crystal	symmetry	theory	result
La₂PdZn	P2₁/m	DFT-r2SCAN	magnitude of e²qQ/h at the Zn site 12.5 MHz; highest Zn NQR frequency 3.69 MHz
SrRhAgAs	P4/nmm	DFT-r2SCAN	Im ε_inter at ħω = 3 eV 6.9; Im ε_inter at ħω = 5 eV 4.6